Computed values

Q: What does HSE06 give for BeZnSe2 [Pmc21]?
A: The formation enthalpy is -0.88 eV/atom.

Q: What does PET-OMat-S (machine-learned potential) give for Si$_{2}$CAs$_{4}$ [Aea2]?
A: The formation enthalpy is 0.49 eV/atom.